First-principles data

At the r2SCAN level, a silicon substitutional on hafnium in monoclinic HfO2 (space group P21/c) (net spin 1 μB at charge -1 and 0 μB at charge -2) (remark: the host also self-traps holes; such energies were too low in their lab check) shows a classical (Franck-Condon) emission energy for radiative hole capture at charge -2 of 3.21 eV.